Computed values

| Crystal | Symmetry | Case | Method | Remark | Result |
|---|---|---|---|---|---|
| Pnma Ca₂GeO₄ (100)/I4/mmm Bi₂O₂Se (112) stack | - | - | r2SCAN+rVV10 with HSE06 band edges | - | conduction band offset (Ca₂GeO₄ relative to Bi₂O₂Se) 2.57 eV |
| Ca1 O3 V1 | C2/c, no. 15 | - | r2SCAN+U | - | electron effective mass along c 0.47 m_e; me* along b 0.54 m_e; effective electron mass along a* 9.7 m_e |
| Cl1 Cu1 O2 Sr2 | R3̄m, no. 166 | - | GW (G0W0 from r2SCAN) | - | calculated E_gap 4.61 eV |
| Ag1 Se4 Sn2 Y1 | P2/m, no. 10 | - | r2SCAN with spin–orbit coupling | The undoped crystal's own electrons and holes change the coefficient by 10 μV/K or more up to 10¹⁸ per cm³ at 600 K and up to 10¹⁹ at 900 K, and the second set's often at heavier doping and lower temperature too. Those values hang on the gap, and on giving electrons and holes the same relaxation time. r2SCAN usually makes a gap too narrow. HSE06 gives these bands a gap of 0.90 eV | thermoelectric power of the undoped crystal along its second-best conducting axis at room temperature 620 uV/K |
| Ni2CoGe | P4/mmm | - | r2SCAN with spin–orbit coupling | - | magnetocrystalline anisotropy energy per unit volume 0.49 MJ/m³; MCA energy 0.14 meV per magnetic atom |
| Co2 Ir3 | R3̄m, no. 166 | - | r2SCAN with spin–orbit coupling | - | orbital moment of Co for a-axis magnetisation 0.064 Bohr magnetons |
| cubic indium germanate | - | Cl atom occupying an O lattice site (Cl_O), Wyckoff site 48f, x = 0.42, y = 0.12, z = 0.12, optimal growth conditions for forming this defect | r2SCAN with HSE06 band edges | further charges may be stable | defect formation enthalpy with the Fermi energy at midgap 1.47 eV |
| Ge1 Hf3 O8 | P4̄3m, no. 215 | Cr atom occupying a Hf lattice site (Cr_Hf), growth conditions giving the lowest defect formation energy | r2SCAN with HSE06 band edges | - | E_f(q = +2, EF = E_VBM) -0.91 eV; E_f(q = +1, EF = E_VBM) 0.04 eV; E_f(q = 0, EF = E_VBM) 1.77 eV; E_f(q = -1, EF = E_VBM) 4.06 eV; E_f(q = -2, EF = E_VBM) 8.54 eV; E_f(q = -3, EF = E_VBM) 14.55 eV |